Calculated properties

[HSE (33% exact exchange) defect energies in mass action] ZnTe, doped with 10^17.1 cm⁻³ As, grown at 700 °C with anion share 0.5 (remark: in holes, at the solubility limit): log10 of the doping limit per cm³ = 18.57
[VASP (PBEsol)] SnSe, doped with 10^18.15 cm⁻³ Na, grown at 325 °C with anion share 1 and 10^−2.5 bar of hydrogen, annealed at 275 °C (remark: in holes, at the solubility limit): log10 of the doping limit per cm³ = 20.37
[VASP (PBEsol with hybrid band edges)] SnS, doped with 10^19.45 cm⁻³ Na, grown at 420 °C with anion share 1 (remark: in holes, at the solubility limit): log10 of the doping limit per cm³ = 20.05
[VASP (PBEsol)] MoS2 doped to 10^20.3 cm⁻³ with niobium and grown at 700 °C with the anion chemical potential a fraction 1 of the way from the anion-poor to the anion-rich limit (remark: in holes, at the solubility limit): log10 of the doping limit per cm³ = 20.63
[our DFT code (r²SCAN)] ZnTe doped to 10^16.8 cm⁻³ with copper and grown at 600 °C with the anion chemical potential a fraction 0.98 of the way from the anion-poor to the anion-rich limit (remark: in holes, at the solubility limit): log10 of the doping limit per cm³ = 20.26
[our DFT code (r²SCAN)] CuAlO2 with 50% CuGaO2, doped with 10^20.5 cm⁻³ Mg, grown at 700 °C with anion share 0.6 and copper share 1 and 10^−2 bar of hydrogen, annealed at 600 °C (remark: hydrogen from H2 or its compound with the anion, whichever gives it the lower chemical potential; in holes, at the solubility limit): log10 of the doping limit per cm³ = 20.98
[VASP (PBEsol)] GaAs doped to 10^20.46 cm⁻³ with beryllium and grown at 900 °C with the anion chemical potential a fraction 0.53 of the way from the anion-poor to the anion-rich limit (remark: in holes, at the solubility limit): log10 of the doping limit per cm³ = 20.79
[VASP (PBEsol with hybrid band edges)] WSe2 doped to 10^19.4 cm⁻³ with tantalum and grown at 1000 °C with the anion chemical potential a fraction 0.1 of the way from the anion-poor to the anion-rich limit (remark: in holes, at the solubility limit): log10 of the doping limit per cm³ = 20.76
[VASP (PBEsol with hybrid band edges)] GaAs, doped with 10^17.4 cm⁻³ Mg, grown at 600 °C with anion share 0.5 (remark: in holes, at the solubility limit): log10 of the doping limit per cm³ = 17.85
[VASP (PBEsol)] CuGaS2, doped with 10^20 cm⁻³ Zn, grown at 950 °C with anion share 1 and copper share 1 (remark: in holes, at the solubility limit): log10 of the doping limit per cm³ = 21.01
[our DFT code (r²SCAN)] SnS–SnSe alloy (10% SnSe) doped with Tl to 10^18.55 cm⁻³, grown at 400 °C, anion share 1 and a hydrogen partial pressure of 10^−1.5 bar, with a post-growth anneal at 400 °C (remark: hydrogen from H2 or its compound with the anion, whichever gives it the lower chemical potential; in holes, at the solubility limit): log10 of the doping limit per cm³ = 20.22
[VASP (PBEsol)] gallium-doped silicon grown at 1200 °C with a dopant concentration of 10^19.5 cm⁻³ (remark: in holes, at the solubility limit): log10 of the doping limit per cm³ = 20.35
[our DFT code (r²SCAN)] aluminum-doped 4H-SiC with a doping concentration of 10^20.5 cm⁻³, grown at 2200 °C and anion share 1 (remark: in holes, at the solubility limit): log10 of the doping limit per cm³ = 20.65
[VASP (PBEsol with hybrid band edges)] GaAs–GaP alloy (50% GaP) doped with Zn to 10^19.25 cm⁻³, grown at 800 °C, anion share 0.45 and a hydrogen partial pressure of 10^−1 bar, with a post-growth anneal at 550 °C (remark: in holes, at the solubility limit): log10 of the doping limit per cm³ = 19.46
[VASP (PBEsol)] InAs–GaAs alloy (47% GaAs) doped with Zn to 10^16.1 cm⁻³, grown at 750 °C, anion share 0.75 and a hydrogen partial pressure of 10^−1 bar, with a post-growth anneal at 400 °C (remark: in holes, at the solubility limit): log10 of the doping limit per cm³ = 20.64
[VASP (PBEsol with hybrid band edges)] gallium-doped germanium grown at 900 °C with a dopant concentration of 10^20.33 cm⁻³ (remark: in holes, at the solubility limit): log10 of the doping limit per cm³ = 20.67
[VASP (PBEsol with hybrid band edges)] BP with 15% BAs, doped with 10^19 cm⁻³ Be, grown at 880 °C with anion share 1 (remark: in holes, at the solubility limit): log10 of the doping limit per cm³ = 17.60
[VASP (PBEsol with hybrid band edges)] BP–BAs alloy (40% BAs) doped with Be to 10^18.92 cm⁻³, grown at 900 °C, anion share 0.5 and a hydrogen partial pressure of 10^−3 bar, with a post-growth anneal at 575 °C (remark: in holes, at the solubility limit): log10 of the doping limit per cm³ = 18.47
[VASP (PBEsol)] B-doped diamond (C) grown at 800 °C with a dopant concentration of 10^19 cm⁻³ (remark: in holes, at the solubility limit): log10 of the doping limit per cm³ = 17.09
[VASP (PBEsol with hybrid band edges)] GaSe doped to 10^16.5 cm⁻³ with magnesium and grown at 900 °C with the anion chemical potential a fraction 1 of the way from the anion-poor to the anion-rich limit (remark: in holes, at the solubility limit): log10 of the doping limit per cm³ = 15.48
[VASP (PBEsol with hybrid band edges)] GaP–GaAs alloy (20% GaAs) doped with Hg to 10^16.5 cm⁻³, grown at 725 °C, anion share 0 and a hydrogen partial pressure of 10^−1.5 bar, with a post-growth anneal at 375 °C (remark: in holes, at the solubility limit): log10 of the doping limit per cm³ = 15.56
[VASP (PBEsol)] Nb-doped (10^19.5 cm⁻³) WSe2 alloyed with 40% WS2 and grown at 700 °C with an anion share of 0.8 (remark: in holes, at the solubility limit): log10 of the doping limit per cm³ = 20.83
[VASP (PBEsol)] GaAs grown in a hydrogen ambient (10^−2 bar, 930 °C, anion share 0) with Hg at a doping level of 10^16.87 cm⁻³ and given a post-growth anneal at 500 °C (remark: in holes, at the solubility limit): log10 of the doping limit per cm³ = 18.09
[HSE (33% exact exchange) defect energies in mass action] GaSb, doped with 10^20.53 cm⁻³ Zn, grown at 700 °C with anion share 0.8 (remark: in holes, at the solubility limit): log10 of the doping limit per cm³ = 20.53